When ZnMgSiGeO6 (space group R3, no. 146) (+1.5% biaxial strain in the (0001) plane) is calculated with DFT-PBEsol, the conduction-band effective mass is 0.30 m₀. When Ga5AlN6 (space group P31m) (+4.5% biaxial strain in the (0001) plane, other dimensions held) is calculated with DFT (LDA), the strain energy is 66.46 meV/atom and the mean in-plane stress (negative in compression) is 19.16 GPa. We ran PBE+D3(BJ) on AuSbPBr (space group P3m1, no. 156) (at 2 GPa) and found that its lattice parameter a is 3.572 Å, its c-axis length is 17.55 Å, its crystallographic density Dx is 7.355 g/cm^3, its ⟨dNN⟩ is 2.479 Å, its longest Au–X distance (X = first-shell neighbor) is 2.582 Å and its volume change is -4.321 %. When a 2D sheet of SbVC2 (+2.4% biaxial strain in its plane) is calculated with optB88-vdW (remark: doubtful), the ionization potential is 5.77 eV.